Calculated properties

Q: What does DFT-r2SCAN give for ScMn6Si6 (space group P6/mmm)?
A: The E_form is -0.43 eV atom⁻¹.

Q: What does DFT-r2SCAN give for Hf2RuAu2 (space group I4/mmm)?
A: The magnetization M is 0.07 μB/atom.

Q: What does DFT-r2SCAN give for V3Mo2GaC4 (space group P-6m2) (no spin)?
A: The density is 7.20 g/cm³, the cohesion energy is 6.21 eV atom⁻¹ and the density of states at the Fermi level is 0.534 per eV per atom.

Q: What does PBE force theorem give for VBr2 (space group Pnn2) (transition: Néel)?
A: The paramagnetic Curie temperature θp (force theorem) is -285 K, the spin-wave bandwidth (magnetic force theorem) is 119 meV and the speed of spin waves within the force-theorem approach is 25.6 km s⁻¹.
In the lab, VBr2 (CdI2 type, P-3m1) shows a Curie-Weiss temperature of -335 K (magnetic susceptibility).

Q: What does DFT-r2SCAN give for NaScTi2O6 (space group R3)?
A: The E_form is -3.29 eV atom⁻¹.

Q: What does DFT-r2SCAN give for Na2CdS2 (space group P42/nmc)?
A: The E_form is -0.99 eV atom⁻¹.

Task: estimate the DFT-r2SCAN result for Ca4Pd5Au3 (space group P2/m).
Answer: magnetization M 0.00 μB/atom

Task: estimate the r²SCAN+rVV10 result for RbPbIO6 (space group P6322).
Answer: density 5.42 g/cm³, E_hull (compound itself excluded from the hull) 47 meV per atom and cohesion energy 3.39 eV atom⁻¹